{"compound": "a free-standing (100) film of 6 cation layers cut from polar orthorhombic (Pca21) ZrO2", "system": "polar axis c, with 1 × (O replaced by 2 Cl) on each face per 26 Å² cell", "method": "HSE06 on r2SCAN+rVV10 geometries", "remark": "not checked against measurements; the k-mesh can miss a band edge", "VBM depth below the mean vacuum level of the two faces [eV]": 8.92, "mean of the top- and bottom-surface EAs [eV]": 4.07, "calculated E_gap (counting any surface states) [eV]": 4.85}
{"compound": "slab model of the monoclinic Hf0.5Zr0.5O2 (001) surface (P21/c, free-standing, 6 cation layers)", "system": "Hf/Zr in alternate layers, double-sided adsorption, 1 HF per side, cell area 27 Å²", "method": "r2SCAN+rVV10", "remark": "not checked against measurements; sensitive to the arrangement of H; the k-mesh can miss a band edge", "ionization energy of the surface with the higher vacuum level [eV]": 7.93, "ionization energy (IE) on the side with the lower vacuum energy [eV]": 7.82, "electron affinity of the surface with the higher vacuum level [eV]": 3.49, "electron affinity Eea of the termination with the lower vacuum energy [eV]": 3.38, "calculated E_gap (counting any surface states) [eV]": 4.44}
{"compound": "slab model of the orthorhombic Pca21 HfO2 (011) surface (free-standing, 8 cation layers)", "system": "polar c axis, 1×2 supercell, 1 F⁻ adsorbed on the positive surface and as many O replaced by F on the negative surface per 74 Å² cell", "method": "r2SCAN+rVV10", "remark": "not checked against measurements; the k-mesh can miss a band edge", "IP of the P+ surface [eV]": 6.82, "ionization potential (IP) of the negative polar face [eV]": 7.21, "electron affinity χ of the positively poled surface [eV]": 2.86, "E_vac − E_CBM at the negative polar face [eV]": 3.25, "calculated E_gap (counting any surface states) [eV]": 3.96}